Simulation summary

Within rVV10, a (100)-oriented surface of CaMnIrGe2 [I-4m2, #119] (8.0 Å thin film) is found to have a magnetization M of 0.6 Bohr magnetons per atom.

A (311)-oriented surface of Mn3Ge [Pm-3m, #221] (5.4 Å thin film) was studied in optPBE-vdW (remark: doubtful), where its magnetization M equals 0.9 Bohr magnetons per atom.

Within BEEF-vdW, a (0001)-oriented surface of Ni [R-3m, #166] (12.0 Å thin film) is found to have a magnetization M of 0.6 Bohr magnetons per atom.

Within HISS, TiCr2Te2S4 [Cm] is found to have a magnetization M of 0.5 Bohr magnetons per atom.